DFT results

## Ni (Fm-3m)
GGA-PBEsol results
incompressibility: 232 GPa
experiment: bulk modulus 186 GPa (isothermal)

## SnCsI2Br (Imma, orthorhombic), ordered Imma structure
GGA-PBEsol results
formation enthalpy: -1.20 eV/atom